Task: estimate the HSE06 + Boltzmann transport with a constant mean free path result for Ca6Cu2Sn7 (C2/m) (r2SCAN structure, axes b < c < a) (remark: the same calculation in r2SCAN missed its lab check; so anisotropic that a polycrystal's value can lie far from the mean; numerically unsure, as it hardly conducts in one direction).
Answer: 1/(e·abs(mean R_H)) at 295 K 0.542 ×10²² cm⁻³

Q: What does DFT (r2SCAN) give for Re migration by the vacancy mechanism in rock-salt TiN (Fm-3m) (path: the lowest for long-range travel, on Ti's site, paired with a vacancy of Ti) (remark: a rival form or path lies close; not checked against measurements)?
A: The lowest eigenvalue of the saddle-point elastic dipole tensor relative to the orientation-averaged ground state (positive for lattice expansion) is 2.1 eV, the middle principal value of the elastic dipole difference between the transition state and the orientational average of the ground state, positive for expansion is 9.3 eV and the ΔP_max, largest principal elastic dipole of the transition state after subtracting the orientation-averaged ground-state dipole (positive for dilatation of the crystal) is 29.9 eV.

Task: estimate the r2SCAN-D4//ωB97X-D3(BJ) result for the gas-phase dissociative electron attachment e⁻ + TiCp(OH) → Ti(OH)⁻ + Cp (remark: not checked against measurements).
Answer: minimum energy thermochemically required for the reaction at 0 K 3.81 eV

Task: estimate the HSE06 ΔSCF on r2SCAN+rVV10 geometries result for an O atom (in C2H3O2; bonded to C, and to Hf of the surface; one of 2 alike) of reacted acetic acid (split into C2H3O2 (on Hf) and H (on O)) on hydroxylated m-HfO2(-111) with terminal and bridging OH coverages of 2.3 and 2.3 nm⁻² (coverage 0.76 per nm²) (remark: not checked against measurements; other products may be lower).
Answer: O 1s XPS chemical shift referenced to the O atom bonded to C in the free AcOH molecule -0.99 eV

Task: estimate the DD-RSH-CAM result for B on Sc's site in cubic Sc2O3 (Ia-3) (on the 24d site with 6 O neighbours at a mean 2.12 Å) (remark: a charge may not be stable).
Answer: emission FWHM at 300 K for electron capture in charge state +1 0.75 eV

Task: estimate the PBEsol at r2SCAN's lattice result for the O–Hf complex (O_i–Hf_Si) in alpha-quartz silica (charge -1, C1 symmetry, atom: the defect's O, with 1 Si, 1 Hf and 1 O as neighbours).
Answer: highest local vibrational mode (LVM) frequency with only this atom allowed to move 554 cm^-1

Q: What does rev-vdW-DF2 give for rhombohedrally stacked 3L-InSe in the AbbA BccB CaaC configuration (sites lettered from the bottom, anions in capitals, doped by two symmetric gates, carriers at 300 K, atoms held fixed, steps are vacuum above minus below, each extrapolated to the plane midway between the outermost atoms) (remark: the same calculation in r2SCAN+rVV10 missed its lab check)?
A: The electrostatic potential step Δφ at a 2D hole density of 3×10¹³ cm⁻² is -15.1 mV, the electrostatic potential step Δφ at a 2D hole density of 1×10¹³ cm⁻² is -15.5 mV, the electrostatic potential step Δφ at a 2D hole density of 0.3×10¹³ cm⁻² is -15.8 mV, the potential step at zero carrier density is -15.9 mV, the electrostatic potential step at n_e = 0.3×10¹³ cm⁻² is -18.3 mV and the electrostatic potential step at n_e = 1×10¹³ cm⁻² is -22.5 mV.

Q: What does r2SCAN + Boltzmann transport give for the clean, atomically smooth (100) surface of body-centered cubic tungsten (161 Å² surface cell) (remark: this method missed its lab check; the bare face reconstructs in this cell)?
A: The surface diffuseness 1 − p (0 = fully specular) is 0.427, the resistivity increase due to surface scattering times film thickness, per surface, for thick films is 8.30 μΩ cm nm, the degree of diffuse electron scattering 1 - p without relaxation (0 when purely specular) is 0.606 and the surface-scattering contribution to the resistivity–thickness product per surface, thick-film limit, for fully diffuse scattering (p = 0) is 19.45 μΩ cm nm.